Calculated properties

formula & symmetry & method & shear modulus [GPa] & modulus of elasticity [GPa] \\
\hline
rhombohedral GaGeSe & R-3m, No. 166 & r²SCAN+rVV10 & 24 & 60 \\
monoclinic CmTi$_{2}$O$_{6}$ & C2/m, No. 12 & DFT-r2SCAN & 66 & 172 \\